Simulation summary

One impact of a neutral 25 eV F atom on pristine tungsten (110) surface (incident along the normal, on a line that passes 0.87 Å from W at the top and 0.84 Å from W 2.1 Å below the top, slab at 0 K, at the moment of the greatest force on the projectile) was studied in RPBE on r2SCAN geometries (remark: not checked against measurements; one trajectory, not a mean), where its potential energy relative to the slab at rest and the projectile at infinity equals 13.54 eV.

Within r2SCAN-D4/SMD//B3LYP-D4, aqueous Si–N bond cleavage in Si(OH)<sub>3</sub>-NH<sub>2</sub> (Si3N4 cluster model) by H2O with the assistance of H<sub>2</sub>SO<sub>4</sub> (3 further explicit waters, etchant at 1 mol/L, its parts already together, associative path) (remark: this method missed its lab check; the change with temperature is unreliable; ωB97M-V's Si-N barriers are far below those from measured etch rates) is found to have a log10 of the Eyring rate constant per bond (s⁻¹) at 80 °C and 1 M preassociated etchant of 8.2 and a log10 of the Eyring rate constant per bond (s⁻¹) at 160 °C and 1 M preassociated etchant of 9.3.